Simulation summary

CdCu5O6 [P3m1], on the lattice of MgCu5O6
functional: PBE
remark: doubtful
largest local spin magnetic moment μ_spin: 0.281 Bohr magnetons

nickel oxide (NiO) [R-3m], -1.5% uniaxial strain along [11-20]
functional: PBE+U
largest local spin magnetic moment μ_spin: 1.708 Bohr magnetons
experimental value: unstrained NiO (rhombohedral, R-3m): ordered moment = 2 μB (for Ni, neutron diffraction)

nickel chloride (NiCl2) [R-3m], on the lattice of NiBr2
functional: vdW-DF-C09
largest local spin magnetic moment μ_spin: 1.453 Bohr magnetons
experimental value: unstrained NiCl2 (CdCl2 type, R-3m): ordered moment = 2.11 μB (for Ni)

copper chloride (CuCl2), 2D sheet, +1.5% uniaxial strain in its plane, at right angles to a shortest lattice vector
functional: PBE
largest local spin magnetic moment μ_spin: 0.058 Bohr magnetons
energy relative to the unstrained structure: -0.332 meV atom⁻¹
σ2D (uniaxial, tensile positive): 0.046 N/m

CuH4CoO4 [P-1]
functional: rVV10
largest local spin magnetic moment μ_spin: 2.549 Bohr magnetons

LaCeBr6 [P-6], -1.5% uniaxial strain along [0001]
functional: LDA
largest local spin magnetic moment μ_spin: 1.091 Bohr magnetons

manganese selenide (MnSe) [R-3m], -1% biaxial strain in the (0001) plane
functional: HSE06
largest local spin magnetic moment μ_spin: 4.441 Bohr magnetons

silver chromium telluride (AgCrTe2) [R3m], +1% biaxial strain in the (0001) plane
functional: r²SCAN+rVV10
largest local spin magnetic moment μ_spin: 3.205 Bohr magnetons
energy relative to the unstrained structure: 1.250 meV atom⁻¹
average in-plane normal stress (+ tensile, − compressive): 0.771 GPa